crystal  space group  system  functional  remark  result
monoclinic BaSiP₂O₈  C2/m  Br(O) center (4-fold site), sublattice concentration 1/24  r2SCAN meta-GGA  -  calculated electronic gap between occupied and empty levels 1.603 eV
monoclinic Ag₅Cu₃ (100)  C2/m  slab thickness = 4.5 Å  HSE06 hybrid DFT  doubtful  mean density of states in a window of roughly ±0.2 eV centred on EF 0.217 states/eV per atom
Ba2BiTaO6  R-3  Ag substituting for Bi, 1 in 4  r2SCAN meta-GGA  -  lattice constant a 6.031 Å; c 14.66 Å; mean distance between the dopant and its 6 nearest neighbours 2.290 Å; volume change per atom -2.409 %
tetragonal B₄PAsSb₂  I4̄2m  As(P)× center, 40-atom supercell  MGGAC  -  calculated largest gap near EF 1.123 eV; calculated electronic gap between occupied and empty levels 1.123 eV
tetragonal BeZnS₂  P4̄m2  Cl(S) center, sublattice concentration 1/16  DFT (PBEsol)  -  energy of substitution 2.12 eV
HfTiVTa2C5  Pm  -  optB88-vdW  -  mean density of states in a window of roughly ±0.4 eV centred on EF 0.334 states/eV per atom
hexagonal ZrIrAs (101̄0)  P6̄2m  slab thickness = 22.7 Å  SCAN+rVV10  doubtful: it includes the strain energy of another functional's geometry  surface formation energy 2.09 J/m²
tetragonal ZrPd₄Zn₅ (110)  P4/mmm  slab thickness = 4.3 Å  r2SCAN+SOC  -  workfunction 4.47 eV
PtPd2Ge4  R-3m  -  r2SCAN meta-GGA  -  lattice constant a 3.946 Å; c 27.25 Å
HfNb2Ge  -  (001) film, about 8 Å thick (on the ordered crystal's own axes), with Ta for the outermost Nb  vdW-DF-C09  -  workfunction 4.02 eV
monoclinic Ba₂SnTe₃ (001)  C2/c  slab thickness = 18.1 Å  TM  -  calculated electronic band gap 1.66 eV
tetragonal CaMg₂Au₂  P4/mmm  Au(Ca)× center, 30-atom cell, μi = μi(pure element)  r2SCAN meta-GGA  doubtful: the cell's symmetry or starting geometry may have kept it from a lower structure  formation energy 2.58 eV